Calculated properties

PBEsol gives Ca-site Sc in orthorhombic perovskite CaVO<sub>3</sub> (1 of 8 replaced) (remark: doubtful: the cells may be in different spin or electronic states, so their differences needn't come from the stated change) a net spin magnetisation per cell of 0.238 Bohr magnetons.
SevenNet-l3i5 (machine-learned potential) gives Au<sub>4</sub>Ag<sub>3</sub>Cd<sub>2</sub> (space group C2/m) a G<sub>Hill</sub> of 11.24 GPa, a modulus of elasticity (Hill average) of 32.52 GPa, a largest normal-mode wavenumber at the simulation cell's Brillouin-zone center of 137.2 cm^-1, a Poisson's ratio (Voigt–Reuss–Hill average) of 0.446, a longitudinal wave velocity of the polycrystalline aggregate of 2.957 km s⁻¹ and a speed of sound (shear waves, polycrystal) of 0.923 km s⁻¹.
LDA predicts that In<sub>2</sub>CrAlO<sub>6</sub> (space group R3) has a mean atomic volume of 10.2 A^3/atom.
PBEsol gives Cd<sub>3</sub>HgSe<sub>3</sub>S (space group Amm2) an E<sub>f</sub> of -0.47 eV/atom.
r²SCAN gives the Hf<sub>5</sub>Fe<sub>4</sub>Pd (101) surface (space group P4/mmm) (12.1 Å thick) an E<sub>vac</sub> − E<sub>F</sub> of 3.94 eV.
r²SCAN gives Ba substituting for Ca in CaHfPd6 (space group P4/mmm) (1 in 4) an a-axis length of 4.062 Å, a c of 8.142 Å, a mean dopant–neighbour distance over the 12 closest atoms of 3.001 Å and a change in average atomic volume of 2.078 %.
r²SCAN predicts that the (100) face of AlGaSe4Sr (space group P4/nbm) (3.8 Å thick) has an electron affinity of 3.11 eV.
PBEsol predicts that Rb<sub>5</sub>CuSb<sub>2</sub> (space group R-3m) has an average electron effective mass of 0.18 m₀.
r²SCAN predicts that a neutral In-site vacancy in CoPdAu<sub>2</sub>In (space group P3m1) (30-atom cell, chemical potentials of the pure elements) has a formation energy of 2.10 eV.
HSE06 predicts that LiPoO2Br (space group P21/m) has an a-axis length of 6.378 Å, a lattice parameter b of 4.085 Å, a c of 7.204 Å, a D<sub>calc</sub> of 5.801 g cm⁻³, a mean nearest-neighbor separation of 2.134 Å and a β angle of the conventional unit cell of 90.71 degrees.
mBEEF predicts that the (110) surface of Ni4Si (space group I4/m) (15.3 Å film) (remark: doubtful: it includes the strain energy of another functional's geometry) has a surface energy σ of 2.46 J/m2.
HSE06 gives a neutral Hf vacancy (site 1 of 6) in Hf6TiC5N2 (space group Cm) (42-atom cell, from the pure elements) (remark: doubtful: it includes the strain energy of another functional's geometry) a formation energy of 8.12 eV.